AM05 run on tetragonal In₂Au₂La (I4/mmm) (remark: doubtful: it includes the strain energy of another functional's geometry) finished: formation energy = -0.54 eV atom⁻¹
r²SCAN run on Cd2Sn2BiAs3 (C2) finished: lowest optical-branch frequency at the BZ center (negative for an imaginary mode) = 35.30 1/cm
AM05 run on Lu2CrO6 (I-42m), +3% shear strain between [110] and [001] finished: calculated band gap = 2.18 eV
GGA-PBEsol run on tetragonal Fe₂SrS₄ (I4/m), in the unit cell of BaFe₂S₄ finished: magnetic moment = 0.00 μB/atom